Simulation summary

Q: What does DFT-r2SCAN give for a Ga atom (bonded to 5 O; 3.91 Å from the defect) at an O vacancy holding one H (charge -1; as H on metal; the missing O was bonded to 2 In and 1 Ga; nearest metals In at 1.4 Å, In at 2.1 Å, Ga at 2.7 Å, Ga at 3.2 Å and Zn at 3.2 Å) in InGaZnO4 in a low-density amorphous state at 5.53 g/cm³ (remark: such values missed their lab check; a learned potential made the glass; it may ionize in a larger cell; metals trap two of the electrons, and in HSE06 such forms are almost never as stable as charge +1; the sign means little, as η is near 1)?
A: The gallium-71 quadrupolar coupling C_Q is 20.7 MHz and the asymmetry parameter of the nuclear quadrupole interaction is 0.97.